NiAl (CsCl prototype), Σ5 (210)[001] symmetric tilt GB, Ni on Al site, substituting on the most compressed Al site, one antisite atom per 0.73 nm² / r2SCAN (remark: not checked against measurements) / segregation energy from a substitutional site in bulk NiAl (negative if bound) -0.12 eV
substitutional Si on Ni sites at the NiAl(110)/O-terminated α-quartz SiO2(0001) coincidence interface, one solute atom per 1.74 nm², matched at 15:8 surface cells, rotated by 30°, SiO2 strained by 2.9% and 0.8% / PBEsol (remark: not checked against measurements; an idealized interface, with no sites tried inside the SiO2; the partner has distorted) / segregation energy from a substitutional site in bulk NiAl (negative if bound) (most stable site) -3.12 eV
S substituting for Al at the NiAl(110)/Si-terminated 3C-SiC(111) coincidence interface, one solute atom per 1.16 nm², matched at 10:14 surface cells, rotated by 10.9°, SiC strained by 1.4% and -0.6% / PBEsol (remark: not checked against measurements; an idealized interface, with no sites tried inside the SiC) / segregation energy from a substitutional site in bulk NiAl (negative if bound) (most stable site) -1.60 eV
S substituting for Ni at the coincidence interface of NiAl(110) with two sheets of graphene, one solute atom per 1.04 nm², matched at 9:20 surface cells, rotated by 30°, graphene strained by 0.8% and -1.2% / r2SCAN+rVV10 (remark: not checked against measurements; an idealized interface, with no sites tried inside the graphene; the solute relaxes over 1 Å off that site) / segregation energy from a substitutional site in bulk NiAl (negative if bound) (most stable site) -3.09 eV
Cl substituting for Ni at the coincidence interface of NiAl(110) with Ta-terminated WC-type TaN(0001), one solute atom per 1.51 nm², matched at 13:20 surface cells, rotated by 16.1°, TaN strained by 1.5% and -0.6% / r2SCAN (remark: not checked against measurements; an idealized interface, with no sites tried inside the TaN) / segregation energy from a substitutional site in bulk NiAl (negative if bound) (most stable site) -1.56 eV
Si substituting for Al at the coincidence interface of NiAl(110) with bcc Ta(110), substituting on the most open Al site, one solute atom per 0.70 nm², matched at 2:3 surface cells, rotated by 0°, Ta strained by 0.1% and 0.1% / r2SCAN (remark: not checked against measurements; an idealized interface, with no sites tried inside the Ta) / segregation energy from a substitutional site in bulk NiAl (negative if bound) -0.32 eV